FScSe in No. 194; AM05; electron band mass 0.34 m0
Ca2PoTe in No. 123; HSE06; calculated bandgap energy 2.20 eV
CaB2Se4 in Cccm; N12 (remark: doubtful); mh* (harmonic average over directions) 0.526 m0
Y2CuGa in P4/mmm; AM05; D(E) averaged from about 0.2 eV below to about 0.2 eV above EF 0.738 states/eV per atom; average vF 3.304 10⁵ m/s
BaPd2Sb in No. 166; PET-OMAD-S (machine-learned potential); ΔEf -0.76 eV atom⁻¹
Al7N3Sb4 in No. 146; PBEsol (remark: without LO-TO splitting); top zone-centre optical mode 594 cm^-1
C2Si3 in Cm; vdW-DF-cx; calculated bandgap energy 0.00 eV
AlInSe6Zn3 in No. 146; PBEsol (remark: doubtful); average high-frequency dielectric constant 7.268; isotropically averaged refractive index n(λ → ∞) 2.696
lithium indium ditelluride in No. 164; HSE06; electron band mass 0.24 m0
Ga3AlP2Sb2 in P3m1, -1% uniaxial strain along [11-20]; r2SCAN (remark: without LO-TO splitting); top zone-centre optical mode 429 cm^-1
Hg4Se4TeZn in No. 119; MACE-MPA-0 (machine-learned potential); ΔEf -0.29 eV atom⁻¹
Cs4P2Zn in No. 166, +1.6% (0001) biaxial strain, out-of-plane dimension fixed; PBEsol; strain energy Es 2.233 meV/atom; average in-plane stress (tensile positive) 0.525 GPa